crystal & space group & system & functional & remark & result \\
\hline
Ir2Pb intermetallic & Pnma, no. 62 & - & N12 & - & mean density of states in a window of roughly ±0.4 eV centred on E_F 0.690 states/eV per atom \\
Sc3InN4 & C2/c & - & MACE-MPA-0 (machine-learned potential) & - & cell volume per atom 11.8 Å^3/atom \\
manganese boride (MnB4) & Pnnm, no. 58 & [001] axis strained by +1.5%, remaining dimensions unchanged & r²SCAN & - & mean density of states in a window of roughly ±0.2 eV centred on E_F 0.103 states/eV per atom; degree of spin polarisation around E_F -11.82 %; largest local spin magnetic moment μ_spin 0.754 μ_B \\
Al2Ga2S5Se & C2, no. 5 & (001) plane strained biaxially by -0.75% & SevenNet-l3i5 (machine-learned potential) & - & ΔE vs. the undeformed cell 1.223 meV/atom; mean in-plane normal stress in the tension-positive convention -1.408 GPa \\
MnFe2Co4Pt2 & P3m1 & - & r²SCAN & - & mean density of states in a window of roughly ±0.2 eV centred on E_F 0.763 states/eV per atom; degree of spin polarisation around E_F -55.21 %; largest local spin magnetic moment μ_spin 3.136 μ_B \\
Sr5N2Se2 & C2/m, no. 12 & - & GLLB-SC & - & electron effective mass 0.32 m₀ \\
Ag6SeO6 & R-3 & -1% biaxial strain in the (11-20) plane & r²SCAN & - & ΔE vs. the undeformed cell 0.761 meV/atom; mean in-plane normal stress in the tension-positive convention -0.766 GPa \\
Xe & P63/mmc & at 6 GPa & r²SCAN+D3(BJ) & doubtful & electron effective mass 0.50 m₀ \\
potassium thallium oxide (KTlO) & C2/m, no. 12 & - & HSE12s & - & calculated minimum direct band gap 2.585 eV \\
vanadium nickel silicide (VNiSi) & Pnma, no. 62 & uniaxial [001] strain of +2.4% & vdW-DF3-opt1 & - & mean density of states in a window of roughly ±0.4 eV centred on E_F 0.766 states/eV per atom \\
BiTe2Cl4 & P-1, no. 2 & - & PET-OMat-S+D3(BJ) (machine-learned potential) & without LO-TO splitting & top zone-centre optical mode 254 cm⁻¹ \\
strontium rhodium oxide (SrRhO3) & P63/mmc, no. 194 & - & MS-B86bl & - & R(589 nm) 15.90 %; 589 nm refractive index 2.321; k at 589 nm 0.101; 193 nm refractive index 1.496 \\
Cd2Zn2Se3Te & C2 & -0.5% biaxial strain in the (001) plane & r²SCAN & doubtful: the result may have an error that comes from the set-up or the analysis & directional harmonic mean hole mass ⟨1/m_h*⟩⁻¹ 0.243 m₀ \\
YSeS & Cm, no. 8 & - & MACE-MPA-0 (machine-learned potential) & - & polycrystalline shear modulus in the Voigt-Reuss-Hill approximation 19.69 GPa; Hill Young's modulus E_H 53.28 GPa; VRH Poisson's ratio 0.353; polycrystalline longitudinal sound velocity 4.449 km/s; S-wave velocity of the polycrystalline material 2.121 km/s; θ_D^el 242.0 K \\
CaTi2In4 intermetallic & I4/mmm, no. 139 & - & HSE & - & ΔH_f -0.28 eV atom⁻¹ \\
La2Rh4FeBi3 & P-4m2 & - & r²SCAN & not the ground state & magnetic moment per atom 0.28 Bohr magnetons per atom \\
Sb4S3 & R-3m, no. 166 & (0001) plane strained biaxially by -1% & LDA & - & mean density of states in a window of roughly ±0.4 eV centred on E_F 0.115 states/eV per atom \\
Fe3SnGe & R-3m & spins parallel & PBEsol+SOC & - & magnetic moment per atom 1.14 Bohr magnetons per atom \\
Al6PAs5 & R3, no. 146 & - & WC & doubtful & electron effective mass 0.30 m₀ \\
Ag3AsS4 & Pmn21, no. 31 & under 1 GPa & HSE & - & maximum first-shell As–neighbour separation r_max 2.184 Å; dilatation ΔV/V -1.996 % \\
NbMnGa & I4mm & - & GGA-PBEsol & - & cell volume per atom 14.0 Å^3/atom \\
tantalum phosphide (TaP) & Cmcm, no. 63 & (001) plane strained biaxially by -1% & r²SCAN & - & mean density of states in a window of roughly ±0.2 eV centred on E_F 0.390 states/eV per atom; average Fermi velocity 5.303 10⁵ m/s; ΔE vs. the undeformed cell 3.293 meV/atom; mean in-plane normal stress in the tension-positive convention -3.496 GPa \\
NiAs-type BaO & - & (11-20) plane strained biaxially by -0.8% & r²SCAN & - & cell volume per atom 20.3 Å^3/atom \\
FeCoPd6 intermetallic & P4/mmm, no. 123 & under 2.5 GPa & GGA-PBEsol & - & cell volume per atom 13.7 Å^3/atom \\
LaPtGe2Si & I4mm, no. 107 & - & OFR2 & - & cell volume per atom 19.3 Å^3/atom \\
InAl5P2As4 & P3m1 & -0.5% biaxial strain in the (0001) plane & r²SCAN & - & onset energy of strong light absorption (abs. coeff. 10/μm) 3.010 eV; R(589 nm) 28.22 %; 589 nm refractive index 3.265; k at 589 nm 0.074; 193 nm refractive index 1.519; k at 193 nm 2.820 \\
ruthenium silver fluoride (RuAgF6) & R-3, no. 148 & [0001] axis strained by +2.4%, remaining dimensions unchanged & GGA-PBEsol & doubtful & directional harmonic mean hole mass ⟨1/m_h*⟩⁻¹ 3.563 m₀ \\
zirconium molybdenum tin selenide (ZrMo2SnSe8) & P2/m, no. 10 & under 2 GPa & r²SCAN+rVV10 & - & lattice parameter a 6.216 Å; unit cell dimension b 3.572 Å; c-axis lattice parameter 11.98 Å; calculated density 6.454 g/cm3; mean nearest-neighbor separation 2.612 Å; shortest Mo–neighbor distance in the first coordination shell 2.575 Å \\
PbIn2Se2Te2 & I-4m2 & - & OFR2 & doubtful: it includes the strain energy of another functional's geometry & ΔH_f -0.32 eV atom⁻¹ \\
FeIr2Co intermetallic & Pmmn, no. 59 & - & MS-PBEl & - & mean density of states in a window of roughly ±0.2 eV centred on E_F 0.913 states/eV per atom; degree of spin polarisation around E_F 46.61 %; largest local spin magnetic moment μ_spin 2.415 μ_B \\
BaSrBi4O12 & C2/m & +1.6% biaxial strain in the (001) plane & mBJ & - & electron effective mass 0.65 m₀ \\
magnesium zinc mercury telluride (Mg2ZnHgTe4) & Pmm2, no. 25 & - & vdW-DF-cx & doubtful: it includes the strain energy of another functional's geometry & E − E(Pm ordering) 2.993 meV/atom \\